First-principles data

Crystal & Symmetry & Functional & E_form [eV per atom] & experiment \\
\hline
cubic ZnIrNbMg & No. 216 & r²SCAN & -0.38 & - \\
orthorhombic SnBeRb2Te4 & No. 70 & r²SCAN+rVV10 & -0.68 & - \\
tetragonal IrRhVMg & No. 99 & r²SCAN & -0.53 & - \\
rhombohedral AgPd2Ba3 & No. 167 & r²SCAN & -0.45 & - \\
Na3Co(CO3)(PO4) & P21 & r²SCAN+U & -2.12 & - \\
monoclinic ScNiLa2O6 & No. 14 & r²SCAN+U & -3.16 & - \\
Ca2SnS3 & Immm & r²SCAN & -1.75 & - \\
monoclinic CuRb4F7 & No. 12 & r²SCAN & -2.54 & - \\
triclinic ScCsH2As2O8 & No. 2 & r²SCAN & -1.92 & - \\
orthorhombic AuYBaSe3 & No. 62 & r²SCAN+rVV10 & -1.74 & - \\
BaMg30MnO32 & P4/mmm & r²SCAN+U & -2.92 & - \\
orthorhombic VFr2As2 & No. 72 & r²SCAN+rVV10 & -0.62 & - \\
tetragonal Tm3Sb & No. 86 & r²SCAN+rVV10 & -0.69 & - \\
VFePt3 & C2/c & r²SCAN & -0.47 & - \\
trigonal OsScCaO6 & No. 163 & r²SCAN & -2.33 & - \\
SrCaSi & P4/nmm & r²SCAN & -0.50 & - \\
orthorhombic Cs2S5 & No. 19 & r²SCAN+rVV10 & -0.78 & - \\
α-KHF2 & I4/mcm & r²SCAN & -2.43 & formation enthalpy = -927.7 kJ/mol (298.15 K) \\
cubic TbLiCs2Cl6 & No. 225 & r²SCAN+rVV10 & -2.54 & - \\
Ba4InSi & P-1 & r²SCAN & -0.41 & - \\
monoclinic Ga3CuSc3 & No. 12 & r²SCAN & -0.62 & - \\
orthorhombic Ba3CmSe7 & No. 44 & r²SCAN+rVV10 & -1.74 & - \\
C13H9NO6 & P-1 & r²SCAN+rVV10 & -0.28 & - \\
tetragonal In2MgCa3 & No. 123 & r²SCAN & -0.42 & - \\